Within r2SCAN+U, CaFe3Si2O8(OH) [P21/c] is found to have a mean net atomic charge of Ca from Bader analysis of 1.64 e, a mean net atomic charge of Fe from Bader analysis of 1.64 e, a mean net atomic charge of H from Bader analysis of 0.64 e, a mean net atomic charge of Si from Bader analysis of 3.31 e and a mean net atomic charge of O from Bader analysis of -1.54 e.